First-principles data

aluminum nitride (AlN), Be$_{\mathrm{Al}}$-C$_{\mathrm{N}}$, charge +1, spin 1/2, about Cs symmetry, nucleus: N with 1 C at 1.53 Å, 1 Be at 1.68 Å and 2 Al at 2.02 Å, 1.53 Å from the atom with the most spin | r2SCAN on HSE06 geometries (remark: this charge is never the stable one) | quadrupole coupling eQVzz/h of ¹⁴N 4.33 MHz | net spin on the atom (in its Voronoi cell) 0.116 electrons
wurtzite GaN (P63mc), Sc on Ga's site next to interstitial N, charge +1, spin 1, about Cs symmetry, nucleus: N with 1 N at 1.26 Å, 1 Ga at 1.93 Å and 1 Sc at 2.12 Å, part of the defect and with the most spin | r2SCAN on HSE06 geometries | quadrupole coupling eQVzz/h of ¹⁴N -0.81 MHz | net spin on the atom (in its Voronoi cell) 0.833 electrons
BN (F-43m), Si on B's site next to a vacancy of N, charge +1, spin 1/2, about Cs symmetry, nucleus: N with 4 B at 1.52 to 1.56 Å, 1.52 Å from the atom with the most spin, mean of 2 alike | r2SCAN on HSE06 geometries | quadrupole coupling eQVzz/h of ¹⁴N 0.18 MHz | net spin on the atom (in its Voronoi cell) 0.038 electrons
β-silicon nitride (P6$_3$/m), Hf$_{\mathrm{Si}}$-Hf$_{\mathrm{Si}}$, charge -1, spin 1/2, about C1 symmetry, nucleus: N with 2 Si at 1.67 to 1.68 Å and 1 Hf at 2.02 Å, 2.02 Å from the atom with the most spin | r2SCAN on HSE06 geometries | quadrupole coupling eQVzz/h of ¹⁴N 1.40 MHz | net spin on the atom (in its Voronoi cell) 0.058 electrons
monoclinic HfO2 (P21/c), In on Hf's site next to N on O's site, charge -1, spin 1/2, on the O site with 3 Hf at a mean 2.08 Å, about C1 symmetry, nucleus: N with 2 Hf at 2.10 to 2.16 Å and 1 In at 2.11 Å, part of the defect and with the most spin | r2SCAN on HSE06 geometries (remark: this charge is never the stable one) | quadrupole coupling eQVzz/h of ¹⁴N 6.01 MHz | net spin on the atom (in its Voronoi cell) 0.865 electrons